* tetragonal beryllium phosphide (space group P4₂/nmc, no. 137): HSEsol magnetic moment 0.00 μB/atom
* hexagonal Ge₂W₅As₂Te₁₀ (space group P6̄m2, no. 187): r2SCAN+rVV10 magnetic moment 0.00 μB/atom
* monoclinic Cs₄Sb₂I₃Cl₉ (space group Cm, no. 8): HSEsol magnetic moment 0.00 μB/atom
* hexagonal BeBaSiO₄ (space group P6₃, no. 173): r2SCAN magnetic moment 0.00 μB/atom
* cubic MnCuLaBaO₆ (space group F4̄3m, no. 216): r2SCAN magnetic moment 0.00 μB/atom
* monoclinic barium cobalt orthosilicate (space group Cc, no. 9): PBEsol magnetic moment 0.00 μB/atom
* RbBaBi (space group Pnma): r2SCAN+rVV10 magnetic moment 0.00 μB/atom
* monoclinic CsInBr₂ (cesium indium bromide) (space group C2/c, no. 15): r2SCAN magnetic moment 0.00 μB/atom
* cubic Zr₂MnOs intermetallic (space group Fm3̄m, no. 225): r2SCAN magnetic moment 0.64 μB/atom
* monoclinic Hg₃S₂ (mercury sulfide) (space group C2/m, no. 12): HSE06+D3 magnetic moment 0.00 μB/atom
* rhombohedral indium triphosphide (space group R3̄m, no. 166): r2SCAN+rVV10 magnetic moment 0.00 μB/atom
* rhombohedral TlNdS₂ (thallium neodymium sulfide) (space group R3̄m, no. 166): r2SCAN (remark: 4f moments left out) magnetic moment 0.00 μB/atom
* rhombohedral thallium(I) iodate (space group R3m, no. 160): HSE06 magnetic moment 0.00 μB/atom
* orthorhombic NiUO₄ (nickel uranium oxide) (space group Imma, no. 74): r2SCAN+U magnetic moment 0.00 μB/atom
* monoclinic C₂H₄O₂SeS (space group Pc, no. 7): r2SCAN+rVV10 magnetic moment 0.00 μB/atom
* monoclinic MgFe₂Ga₂N₅ (magnesium iron gallium nitride) (space group C2, no. 5): r2SCAN magnetic moment 0.10 μB/atom